[DFT-LDA] ordered Si0.5Ge0.5S2 (P-3m1): ΔEf = -0.55 eV atom⁻¹
[HSE06+BSE] MgLa2VO6 (R-3) (remark: doubtful): Eb (lowest direct exciton) = 1.817 eV, energy of the first bright exciton = 2.529 eV
[MACE-MPA-0 (machine-learned potential)] Y3TiAl2O9 (P-3m1) (remark: without LO-TO splitting): highest-frequency Γ mode without LO–TO splitting = 832 1/cm
[r2SCAN meta-GGA] PdAu4 (Immm): ΔEf = -0.07 eV atom⁻¹